DFT results

Si0.5Ge0.5(100) with every dimer's Si capped by OH and its Ge by H, the OH groups on alternate sides of the row, band of the skeletal bend at Si bonded to three C and O (mixed with the motion of the slab's own bonds; one mode per cell) at the reacting site after the step O-H* + SiMe3(NMe2) → O-SiMe3* + HNMe2, supercell cross-section 1.2 nm² | PBEsol (remark: not checked against measurements; one random arrangement of the alloy; the product may have lower forms; rough, from few k-points) | in-plane infrared intensity Ix + Iy per cell 1.0 km/mol
bare W(110), band of the antisymmetric deformation of CH3 bonded to N (the lower in wavenumber of 2 such; 2 modes per cell) at the reacting site after the step SiMe3(NMe2) → SiMe3* + NMe2*, 1.1 nm² cell | rev-vdW-DF2 (remark: not checked against measurements; the product may have lower forms) | out-of-plane IR intensity per cell 0.0 km/mol